DFT results

* OH-terminated a-MoO$_3$ (4.1 OH/nm²) as a model for molybdenum native oxide, bis(ethylcyclopentadienyl)ruthenium adsorbed on a full inhibitor layer of butanethiol (bound by BuSH + OH* → C4H9S* + H2O; 4.1 per nm²), 1.46 nm² periodic slab model: transition-state theory on rev-vdW-DF2//r²SCAN+rVV10 (remark: not checked against measurements; one patch of a glass that a learned potential made; with estimated vibrations) Arrhenius E$_{des}$ for intact molecular desorption at 250 °C 0.72 eV, 150 °C rate constant for desorption as the intact molecule, as log10(k/s⁻¹) 9.7, 250 °C rate constant for desorption as the intact molecule, as log10(k/s⁻¹) 11.3, 350 °C rate constant for desorption as the intact molecule, as log10(k/s⁻¹) 12.4
* clean Ru(10$\bar{1}$0) surface, RuO4 adsorbed, 0.92 nm² periodic slab model: transition-state theory on r²SCAN+rVV10 (remark: a bond of the adsorbed molecule is much longer than in the gas; r2SCAN+rVV10's magnetism here may be an artefact) Arrhenius E$_{des}$ for intact molecular desorption at 250 °C 7.71 eV, log10 of the prefactor of molecular desorption in s⁻¹ at 250 °C 17.9, 150 °C rate constant for desorption as the intact molecule, as log10(k/s⁻¹) -74.0, 250 °C rate constant for desorption as the intact molecule, as log10(k/s⁻¹) -56.4, 350 °C rate constant for desorption as the intact molecule, as log10(k/s⁻¹) -44.5, 450 °C rate constant for desorption as the intact molecule, as log10(k/s⁻¹) -35.9